## ThMn₃Ni₂ [P6/mmm]
r2SCAN meta-GGA results
volume: 16.2 Å³ per atom

## NH4CuF3 [Fdd2]
r²SCAN+rVV10 results
formation energy: -1.25 eV per atom

## Mo₇C₂ [P-3m1]
r2SCAN meta-GGA results
formation energy: 0.15 eV per atom

## Sr₃VSb₃ [Cmce]
r2SCAN meta-GGA results
density: 4.52 g/cm³
energy above competing phases: 82 meV/atom
cohesive energy: 3.48 eV/atom
states at Fermi level: 0.29 per eV per atom

## CuAuGe [I-4m2]
r2SCAN meta-GGA results
formation energy: 0.06 eV per atom

## LaZnPO [P4/nmm], (101) surface
r2SCAN meta-GGA results
surface energy: 0.89 J/m²

## CuAuCrO₅ [C2/m]
r²SCAN+U results
density: 5.74 g/cm³
energy above competing phases: 65 meV/atom

## Fe2Te3 [C2/m]
r²SCAN+rVV10 results
bulk modulus: 51 GPa